formula; symmetry; case; functional; remark; smallest-magnitude principal value of the ²⁹Si hyperfine tensor [MHz]; median-magnitude eigenvalue of A(²⁹Si) [MHz]; ²⁹Si principal hyperfine coupling constant of largest magnitude [MHz]
diamond cubic Si; #227; As_i, charge 0, spin 1/2, about Cs symmetry, nucleus: Si with 4 Si at 2.31 to 2.38 Å, 2.83 Å from the atom with the most spin, mean of 2 alike; HSE06; the isotropic part lacks core polarization; -22.5; -25.1; -28.2